Computed values

TiAgZn2 (space group Fm-3m) by PBEsol+SOC -> bulk modulus B 123 GPa
NaBa2O6I (space group Fm-3m) by WC -> bulk modulus B 84 GPa
Fe2CoPdNi4 (space group P4/mmm) by SevenNet-0 (machine-learned potential) -> bulk modulus B 170 GPa
Hg3S2Se (space group R3m), at the lattice parameters of Cd3S2Se by PET-OMat-S (machine-learned potential) -> bulk modulus B 55 GPa
LuCuO2 (space group R-3m) by DFT-PBEsol -> bulk modulus B 134 GPa
Sr2CdZnO2Te2 (space group P3m1) by MACE-MPA-0 (machine-learned potential) -> bulk modulus B 38 GPa
Cd2Zn2S3Te (space group R3m) by SevenNet-l3i5 (machine-learned potential) -> bulk modulus B 52 GPa
PtZr2S3Se3 (space group R3) by MACE-MPA-0+D3(BJ) (machine-learned potential) -> bulk modulus B 36 GPa
Na3BrI2 (space group Imm2) by DFT-PBEsol -> bulk modulus B 12 GPa
C49 zirconium disilicide by DFT-PBEsol -> bulk modulus B 136 GPa
Cu4Hg2SnGeSe8 (space group Amm2) by MACE-MPA-0 (machine-learned potential) -> bulk modulus B 51 GPa
Ti2Mo5 (space group I4/mmm) by DFT (r2SCAN) -> bulk modulus B 212 GPa
Cr2TaZrC4 (space group P2/m) by DFT-PBEsol (remark: not the ground state) -> bulk modulus B 261 GPa
CsTlIn2Cl4 (space group P2/m) by PET-OMat-S (machine-learned potential) -> bulk modulus B 17 GPa
Zr2In2C (space group R-3m) by DFT-PBEsol -> bulk modulus B 105 GPa
alpha′-Ag3In (space group Pm-3m) by optPBE-vdW -> bulk modulus B 74 GPa